First-principles data

Compound & System & Method & Remark & Result \\
\hline
(101) surface of α-cristobalite SiO2 with a single-silanol density of 4.9 nm⁻² & Cu atom (in C5H12CuNO; bonded to O and N, and to 2 O of the surface) of the adsorbed product of the step O-H* + Cu(dmap)2 → O-Cu(dmap)* + Hdmap (dmap = 1-dimethylamino-2-propoxo), coverage 0.61 per nm² & r2SCAN ΔSCF on r2SCAN+rVV10 geometries & not checked against measurements; the product may have lower forms; about the mean of a spin-split line; less sure for a transition metal in a compound & core-level Cu 2p3/2 binding-energy shift (relative to Cu bonded to 2 O and 2 C in gaseous Cu(hfac)(vtms)) 0.11 eV; initial-state part of the Cu 2p3/2 shift (relative to Cu bonded to 2 O and 2 C in gaseous Cu(hfac)(vtms)) 1.53 eV; final-state (screening) part of the Cu 2p3/2 shift (relative to Cu bonded to 2 O and 2 C in gaseous Cu(hfac)(vtms)) -1.42 eV \\
bare, unpassivated (111) Cu2O & surface Cu atom (bonded to O, and to F of the adsorbate; 1.1 Å below the adsorbate-free surface's top heavy atom; one of 4 alike) beside reacted NF3 (split into NO (with O from the slab, with no bond to the surface) and 3 × F (on Cu)), coverage 0.81 per nm² & r2SCAN ΔSCF on r2SCAN+rVV10 geometries & its lab check passed, but had no case like this; another termination may be more stable; the surface is metastable, as it has a lower form; includes a rearrangement of the slab; other products may be lower; less sure, as electrons probably drifted into a level that the hole pulls down; less sure for a transition metal in a compound & Cu 2p3/2 CLS relative to the substrate component -0.67 eV; final-state contribution to the Cu 2p3/2 core-level shift relative to the substrate peak -0.48 eV \\